{"formula": "bare W(110)", "case": "reaction Ru(EtCp)2 → C14H17Ru* + H* (by C-H scission; Ru(EtCp)2 = bis(ethylcyclopentadienyl)ruthenium) at a full inhibitor layer of aniline (bound by aniline → C6H6N* + ½ H2; 2.0 per nm²), less one molecule per cell,, 1.48 nm² cell", "xc": "optB88-vdW//r2SCAN+rVV10", "remark": "not checked against measurements", "apparent barrier (transition state vs. separated reactants) [eV]": -2.48, "ΔE‡ (from the adsorbed state) [eV]": 0.40, "ΔE_TS, inhibited minus uninhibited surface, each at its best site [eV]": 0.65, "reaction energy to the adsorbed products, relative to the separated reactants [eV]": -3.40}
{"formula": "β-Si3N4(0001) terminated with 6.0 Cl/nm² and 6.0 NH/nm²", "case": "reaction Cl* + aniline → NHPh* + HCl, supercell area of 1.50 nm²", "xc": "ωB97M-V//r2SCAN+rVV10 with a CCSD(T) cluster correction", "remark": "r2SCAN+rVV10 missed its lab check on barriers", "apparent barrier (transition state vs. separated reactants) [eV]": 1.30}
{"formula": "a-Al2O3 slab with 7.2 surface OH per nm²", "case": "reaction O-H* + MoCl5 → O-MoCl4* + HCl at a full inhibitor layer of 1,2,4-triazole (bound by triazole + OH* → C2H2N3* + H2O; 2.7 per nm²), less one molecule per cell,, supercell area of 1.11 nm²", "xc": "r2SCAN+rVV10", "remark": "not checked against measurements; one patch of a glass that a learned potential made; the slab has a lower form", "apparent barrier (transition state vs. separated reactants) [eV]": -1.20, "ΔE‡ (from the adsorbed state) [eV]": 0.55, "ΔE_TS, inhibited minus uninhibited surface, each at its best site [eV]": 0.11, "reaction energy to the adsorbed products, relative to the separated reactants [eV]": -2.16, "net reaction energy with reactants and products at infinite separation [eV]": -1.59}
{"formula": "amorphous SiO2 with 4.1 OH per nm²", "case": "reaction [C4H9O3P]H* + HfI4 → [C4H9O3P]HfI3* + HI at a full inhibitor layer of butylphosphonic acid (bound by BuPO3H2 + OH* → PC4H10O3* + H2O; 3.4 per nm²), 1.45 nm² cell", "xc": "HSE06-D3(BJ)//r2SCAN+rVV10", "remark": "not checked against measurements; one patch of a glass that a learned potential made; the slab has a lower form", "apparent barrier (transition state vs. separated reactants) [eV]": -1.72, "ΔE‡ (from the adsorbed state) [eV]": 0.31}
{"formula": "a-Ta2O5 slab with 4.7 surface OH per nm²", "case": "reaction O-H* + Ru(EtCp)2 → O-Ru(EtCp)* + EtCpH (Ru(EtCp)2 = bis(ethylcyclopentadienyl)ruthenium) at a full inhibitor layer of aniline (bound by aniline + OH* → C6H6N* + H2O; 3.9 per nm²), less one molecule per cell,, supercell area of 1.27 nm²", "xc": "r2SCAN+rVV10", "remark": "not checked against measurements; from a constrained structure, not a true saddle; one patch of a glass that a learned potential made; the slab has a lower form", "apparent barrier (transition state vs. separated reactants) [eV]": 0.35, "ΔE_TS, inhibited minus uninhibited surface, each at its best site [eV]": 0.22}
{"formula": "Mo (110), bare", "case": "reaction Mo(PhEt)2 → C16H19Mo* + H* (by C-H scission; Mo(PhEt)2 = bis(ethylbenzene)molybdenum) at a full inhibitor layer of (dimethylamino)trimethylsilane (bound by SiMe3(NMe2) → SiC5H14N* + ½ H2; 2.0 per nm²), supercell area of 1.54 nm²", "xc": "rev-vdW-DF2//r2SCAN+rVV10", "remark": "not checked against measurements; a structure isn't fully relaxed; an unconfirmed saddle", "apparent barrier (transition state vs. separated reactants) [eV]": 0.72, "ΔE_TS, inhibited minus uninhibited surface, each at its best site [eV]": 3.81}
{"formula": "amorphous HfO2 with 6.7 OH per nm²", "case": "reaction [C6H5N]H* + Hf(NEtMe)4 → [C6H5N]Hf(NEtMe)3* + HNEtMe (Hf(NEtMe)4 = tetrakis(ethylmethylamido)hafnium) at a full inhibitor layer of aniline (bound by aniline + OH* → C6H6N* + H2O; 4.2 per nm²), less one molecule per cell,, 1.19 nm² cell", "xc": "optB88-vdW//r2SCAN+rVV10", "remark": "not checked against measurements; one patch of a glass that a learned potential made", "apparent barrier (transition state vs. separated reactants) [eV]": -0.28, "reaction energy to the adsorbed products, relative to the separated reactants [eV]": -0.30, "net reaction energy with reactants and products at infinite separation [eV]": -0.05}
{"formula": "Ru (0001), bare", "case": "reaction Ti(NMe2)4 → Ti(NMe2)3* + NMe2* (Ti(NMe2)4 = tetrakis(dimethylamido)titanium) at a full inhibitor layer of acetic acid (bound by AcOH → C2H3O2* + ½ H2; 7.6 per nm²), supercell area of 1.57 nm²", "xc": "r2SCAN+rVV10", "remark": "not checked against measurements; from a constrained structure, not a true saddle; the inhibitors move aside, over an unknown barrier", "apparent barrier (transition state vs. separated reactants) [eV]": 5.84, "ΔE‡ (from the adsorbed state) [eV]": 6.40, "ΔE_TS, inhibited minus uninhibited surface, each at its best site [eV]": 8.83}
{"formula": "H-terminated Si(100)-(2×1), one H per surface dimer atom", "case": "reaction Si-H* + Hf(MeCp)2Me2 → Si-Me* + HfH(MeCp)2Me (Hf(MeCp)2Me2 = dimethylbis(methylcyclopentadienyl)hafnium), supercell area of 1.18 nm²", "xc": "ωB97M-V//r2SCAN+rVV10", "remark": "r2SCAN+rVV10 missed its lab check on barriers", "apparent barrier (transition state vs. separated reactants) [eV]": 0.50}
{"formula": "hydroxylated m-ZrO2(-111) with 4.5 × 10¹⁴ bridging OH/cm²", "case": "reaction O-[C3H9Si]* + MoCl5 → O-MoCl4* + [C3H9Si]Cl at a full inhibitor layer of (dimethylamino)trimethylsilane (bound by SiMe3(NMe2) + H* → SiC3H9* + C2H7N; 3.0 per nm²), supercell area of 1.33 nm²", "xc": "rev-vdW-DF2//r2SCAN+rVV10", "remark": "not checked against measurements; a higher saddle may lie on the way; a surface atom is drawn up, over an unknown barrier; an unconfirmed saddle; other bonds change too", "apparent barrier (transition state vs. separated reactants) [eV]": 0.28, "ΔE‡ (from the adsorbed state) [eV]": 0.66}
{"formula": "porous organosilicate glass (SiCOH) with two methyl groups to three Si (modelled as Si27C18O45H54)", "case": "reaction Si-CH3 + H2 → Si-H + CH4 of one molecule with one Si-CH3 bond, mean over 3 typical bonds", "xc": "rev-vdW-DF2 on r2SCAN+rVV10 geometries", "remark": "barely checked against measurements; the glass is a bond-switching model; probably about 0.2 eV too low, to judge by coupled cluster on molecules", "transition state energy E_TS (referenced to the free gas and pristine glass) [eV]": 2.95, "activation barrier ΔE‡ referenced to the molecule's most stable precursor state at the bond [eV]": 3.03}
{"formula": "Cu (111), bare", "case": "reaction [C2H3O2]* + MoCl5 → Cl* + [C2H3O2]MoCl4* at a full inhibitor layer of acetic acid (bound by AcOH → C2H3O2* + ½ H2; 6.7 per nm²), supercell area of 1.48 nm²", "xc": "rev-vdW-DF2//r2SCAN+rVV10", "remark": "not checked against measurements; a higher saddle may lie on the way; an unconfirmed saddle", "apparent barrier (transition state vs. separated reactants) [eV]": 0.26}
{"formula": "non-crystalline MgAl2O4", "case": "reaction Mg-O + H2O → Mg-OH + H-O of one molecule with one Mg-O bond, at a representative 2.2 Å Mg–O bond, with the attacked Mg coordinated by 5 O, and the leaving O by 2 Al and 2 Mg at 90°, 95° and 106° to that bond", "xc": "PBE0-D3(BJ) on r2SCAN+rVV10 geometries", "remark": "barely checked against measurements; a learned potential made the glass; other bonds change too; probably about 0.2 eV too low, to judge by coupled cluster on molecules; the search is unsure in glasses with a metal", "transition state energy E_TS (referenced to the free gas and pristine glass) [eV]": 1.15, "activation barrier ΔE‡ referenced to the molecule's most stable precursor state at the bond [eV]": 0.32}
{"formula": "a-TiO2 slab with 4.1 surface OH per nm²", "case": "reaction [C6H5N]H* + Hf(NMe2)4 → [C6H5N]Hf(NMe2)3* + HNMe2 (Hf(NMe2)4 = tetrakis(dimethylamido)hafnium) at a full inhibitor layer of aniline (bound by aniline + OH* → C6H6N* + H2O; 2.7 per nm²), less one molecule per cell,, supercell area of 1.46 nm²", "xc": "HSE06-D3(BJ)//r2SCAN+rVV10", "remark": "not checked against measurements; one patch of a glass that a learned potential made", "apparent barrier (transition state vs. separated reactants) [eV]": -0.68, "ΔE‡ (from the adsorbed state) [eV]": 1.62, "reaction energy to the adsorbed products, relative to the separated reactants [eV]": -1.46, "net reaction energy with reactants and products at infinite separation [eV]": -1.01}
{"formula": "clean (100) surface of TiN", "case": "reaction MoF6 → MoF5* + F* at a full inhibitor layer of 3-hexyne (bound by hexyne → C6H9* + ½ H2; 2.8 per nm²), less one molecule per cell,, supercell area of 1.78 nm²", "xc": "r2SCAN+rVV10", "remark": "not checked against measurements; an unconfirmed saddle; its electronic state is in doubt", "apparent barrier (transition state vs. separated reactants) [eV]": -4.50, "ΔE‡ (from the adsorbed state) [eV]": 0.45, "ΔE_TS, inhibited minus uninhibited surface, each at its best site [eV]": 0.07}
{"formula": "a-SiCN:H with 39 at.% H (modeled as Si36N22C28H54)", "case": "reaction Si-C + HCl → Si-Cl + H-C of one molecule with one Si-C bond, for cleavage of one typical 1.85 Å bond between the Si under attack (bound to 1 H, 1 N, 2 C) and the departing C (bound to 1 H, 3 Si, at 106°, 110° and 116° to that bond)", "xc": "rev-vdW-DF2 on r2SCAN+rVV10 geometries", "remark": "barely checked against measurements; the glass is a bond-switching model; probably about 0.2 eV too low, to judge by coupled cluster on molecules; the highest of 2 saddles", "transition state energy E_TS (referenced to the free gas and pristine glass) [eV]": 1.99, "activation barrier ΔE‡ referenced to the molecule's most stable precursor state at the bond [eV]": 2.16}